Calculated properties

When the reaction Al* + 3 F* + 2 SiBr4(g) → Al vacancy + AlFBr2(g) + 2 SiFBr3(g) at a top Al atom (originally bonded to 2 O and 2 F) on a-Al$_{2}$O$_{3}$ surface, F surface density 7.2 nm⁻² (lateral cell area of 1.11 nm²) is calculated with r2SCAN+rVV10 (remark: this method missed its lab check on which materials etch; one patch of a glass that a learned potential made; the surface is metastable, as it has a lower form), the overall reaction energy per atom removed is 2.66 eV.
When the etch reaction Co(s) + 2 HCl(g) + PMe3(g) → CoCl2(PMe3)(g) + H2(g) of Co bulk crystal in P63/mmc is calculated with r2SCAN+rVV10 (remark: another spin state is close in energy), the overall reaction energy per atom removed is -0.65 eV.
We ran RPBE//r2SCAN+rVV10 on the etch reaction ZrF4(s) + 4 HBr(g) → ZrBr4(g) + 4 HF(g) of ZrF$_{4}$(s) in C2/c (remark: only r2SCAN+rVV10 has a lab check's verdict) and found that its overall reaction energy per atom removed is 1.31 eV.
When the reaction Zr* + 4 F* + 3 HCl(g) → Zr vacancy + ZrFCl3(g) + 3 HF(g) at a top Zr atom (originally bonded to 6 F) on ($\bar{1}$11) surface of β-ZrF$_{4}$ (lateral cell area of 1.80 nm²) is calculated with r2SCAN+rVV10 (remark: this method missed its lab check on which materials etch), the overall reaction energy per atom removed is 3.34 eV.